Calculated properties

According to harmonic transition-state theory on rev-vdW-DF2, the reaction Ru(EtCp)(dmpd)* → Ru(EtCp)* + dmpd* on Ru(0001) precovered with 10.1 H per nm² (1.59 nm² cell, dmpd: 2,4-dimethylpentadienyl) (remark: this method missed its lab check on clean surfaces' barriers; the search may have missed a lower arrangement of the layer; any barrier to entering the layer is left out; only an estimate, as no saddle converged; may be too fast, as any rise to the separated fragments isn't counted; further bonds break past the saddle) has a log10(sr) at 300 °C, with sr the reactive sticking coefficient without blocking by the layer of 0.0.
According to harmonic transition-state theory on rev-vdW-DF2, the splitting of surface-bound N₂H₄ into 2 surface-bound NH₂ fragments on molybdenum(110) with a pre-existing fluorine coverage of 10.7 atoms per nm² (periodic surface cell of 1.12 square nanometres) (remark: this method missed its lab check on clean surfaces' barriers; the layer has a lower arrangement that the search missed; any barrier to entering the layer is left out) has a log10(sr) at 300 °C, with sr the reactive sticking coefficient without blocking by the layer of 0.0.
At the harmonic transition-state theory on optB88-vdW//rev-vdW-DF2 level, the reaction O2* → 2 O* on Rh(111) precovered with 1.3 (Cp) per nm² (1.57 nm² cell) (remark: the same calculation in rev-vdW-DF2 missed its lab check on clean surfaces' barriers; any barrier to entering the layer is left out) shows a log10(sr) at 300 °C, with sr the reactive sticking coefficient without blocking by the layer of 0.0.
At the harmonic transition-state theory on r2SCAN+rVV10//rev-vdW-DF2 level, N-N bond scission in adsorbed N₂ to give 2 N* on Ir(211) precovered by 11.0 F nm⁻² (periodic surface cell of 1.09 square nanometres) (remark: the same calculation in rev-vdW-DF2 missed its lab check on clean surfaces' barriers; the barrier may be too high, as the path starts above the reactants' lowest state; the layer rearranges into a higher form than its reference, and a lower one may exist) shows a log10(sr) at 300 °C, with sr the reactive sticking coefficient without blocking by the layer of -18.4.